Simulation summary

Compound	Case	Theory	Remark	Initial-state ΔBE(Ga 1s) vs. the Ga mean in the defect-free film [eV]	Ga 1s BE shift (initial state only, same atom, defective minus pristine) [eV]
amorphous phase of InGaZnO<sub>4</sub> (3 K/ps quench)	Ga atom (neighbours O at 1.81, 1.84 and 1.92 Å; H at 1.64 Å; nearest metal Zn at 3.05 Å; 1.64 Å from the defect) at an O vacancy holding two H (charge 0; as two H on metals; the missing O was bonded to 1 In, 1 Ga and 2 Zn; nearest metals Ga at 1.9 Å, Zn at 2.2 Å, In at 2.4 Å, Zn at 2.5 Å and Ga at 3.5 Å)	r²SCAN	not checked against measurements; a learned potential made the glass; with the core hole its sign may differ	0.15	0.27